Simulation summary

| Compound | Symmetry | System | Functional | Lowest optical phonon frequency at Γ (imaginary shown as negative) [1/cm] |
|---|---|---|---|---|
| Ta3HfC2 | P63/mmc | - | MACE-MPA-0 (machine-learned potential) | 18.81 |
| ordered W₀.₂₅Mo₀.₇₅ | Cmmm | uniaxial strain ∥ [010]: -4.5%, transverse dimensions constant | EAM (force field) | 97.35 |
| FeNi₂Sn₃ | Cmmm | - | GGA-PBE | 89.20 |
| AgPt₃B | P6/mmm | - | PET-OMat-S (machine-learned potential) | 33.06 |
| AgCuAl₂ | Pmm2 | - | PET-MAD-S 1.6 (machine-learned potential) | 82.72 |
| PbGe₃Se₂Te₂ | C2/m | - | MACE-MPA-0 (machine-learned potential) | -72.58 |
| ordered Sn₀.₁₂₅Si₀.₃₇₅Ge₀.₅ | P4̄3m | +2% (001) biaxial strain | GFN1-xTB (tight binding) | 55.15 |
| rock-salt niobium(IV) carbide | - | +2.25% (001) biaxial strain | PET-OMat-S (machine-learned potential) | 413.6 |
| ordered GaTe₀.₅S₀.₅ | P6̄m2 | - | MACE-MPA-0+D3(BJ) (machine-learned potential) | 22.97 |
| Mg2CdZnSe4 | Pm | +2% uniaxial strain along [100], other dimensions held | PET-MAD-S 1.6 (machine-learned potential) | 48.00 |
| SrAl2Te4 | I422 | on the lattice of BaAl2Te4 | rev-vdW-DF2 | 29.47 |
| ordered MoS₁.₅Se₀.₅ | P3m1 | applied [112̄0]–[0001] shear of +3.6% | DFT-LDA | 33.13 |
| TiNb₃Li₄ | Im3̄m | - | GGA-PBEsol | 60.40 |
| SnSb | P4/mmm | +0.75% uniaxial strain along [110] | GGA-PBE | 20.51 |
| FeNi₉ | P6̄m2 | - | EAM (force field) | 36.84 |
| cubic Laves phase SrPd₂ | Fd3̄m | - | RPBE | 74.24 |
| cubic calcium titanium oxide | - | - | rigid-ion Morse (force field) | 129.5 |
| LiRh₂As | Fm3̄m | - | GGA-PBEsol | 175.4 |
| ScVH₂ | Pmmm | - | PET-OMat-S (machine-learned potential) | 166.2 |
| ordered W₀.₇₅Mo₀.₂₅O₃ | P4 | -1.5% (001) biaxial strain | MACE-MPA-0 (machine-learned potential) | -49.67 |
| Cu₂CdSiSe₄ | I4̄ | - | PET-MAD-S 1.6 (machine-learned potential) | 47.79 |
| Mn6SnGeC2 | P4/mmm | - | SevenNet-0 (machine-learned potential) | 54.22 |
| LaYGa₂O₆ | I4̄2m | - | MACE-MPA-0 (machine-learned potential) | -179.2 |
| hexagonal Rb3Sb | P63/mmc | -4.5% uniaxial strain along [1-100], other dimensions held | MACE-MPA-0 (machine-learned potential) | 26.89 |